{"compound": "RuSn2", "space_group": "I4/mcm", "method": "DFT (PBE)", "density of states within about 0.2 eV of the Fermi level [states/eV per atom]": 0.650}
{"compound": "tetragonal Co3Fe4Pt", "space_group": "P4/mmm, no. 123", "method": "DFT (PBE)", "density [g/cm³]": 10.13, "mean distance to the nearest neighbour [Å]": 2.488, "lattice constant a [Å]": 3.951, "lattice constant c [Å]": 6.250, "mean distance from the Pt site to its 8 nearest neighbours [Å]": 2.583}